* La2PdAu3In4 [P-4m2]: r²SCAN Au–In nearest-neighbor distance 2.67 Å, Pd–In nearest-neighbor distance 2.69 Å, La–In nearest-neighbor distance 3.52 Å
* C16H21N3 [Cc]: r2SCAN+rVV10 C–H nearest-neighbor distance 1.08 Å, C–N nearest-neighbor distance 1.34 Å
* Nb4GeC3 [P63/mmc]: r²SCAN Nb–C nearest-neighbor distance 2.17 Å, Nb–Ge nearest-neighbor distance 2.78 Å
* Sr4RhCl3 [P2/c]: r2SCAN+rVV10 Sr–Rh nearest-neighbor distance 2.88 Å, Sr–Cl nearest-neighbor distance 2.94 Å
* SrAg2GaAl [P4/nmm]: r²SCAN Ag–Al nearest-neighbor distance 2.62 Å, Ag–Ga nearest-neighbor distance 2.68 Å, Sr–Ag nearest-neighbor distance 3.42 Å
* Cs2RbMnO4 [Imm2]: r2SCAN+U Mn–O nearest-neighbor distance 1.69 Å, Rb–O nearest-neighbor distance 2.63 Å, Cs–O nearest-neighbor distance 2.90 Å
* Ag4InAl2 [P3m1]: r²SCAN Ag–Al nearest-neighbor distance 2.73 Å, shortest Ag–Ag distance 2.90 Å, shortest In–In distance 3.00 Å
* Cs2Y2PaS6 [C2/m]: r2SCAN+rVV10 Pa–S nearest-neighbor distance 2.74 Å, Y–S nearest-neighbor distance 2.75 Å, Cs–S nearest-neighbor distance 3.50 Å